DFT results

[r²SCAN] NiPdTi (space group No. 12): elastic modulus c44 = 90.6 GPa, elastic modulus c55 = 59.0 GPa, elastic modulus c66 = 64.1 GPa, elastic modulus c15 = -13.4 GPa, elastic modulus c25 = -8.0 GPa, elastic modulus c35 = 17.4 GPa